{"compound": "cubic copper(I) nitride", "system": "(110) in-plane biaxial strain of -1.6%", "method": "r²SCAN", "calculated density [g cm⁻³]": 6.347, "mean nearest-neighbour distance [Å]": 1.879, "minimum distance from Cu to its nearest neighbors [Å]": 1.863, "longest center-to-vertex distance in the Cu coordination polyhedron [Å]": 1.896, "ε_zz (z normal to the (110) plane) [%]": 1.827, "measured": "unstrained Cu3N (anti-ReO3, Pm-3m): density 6.1 g/cm³"}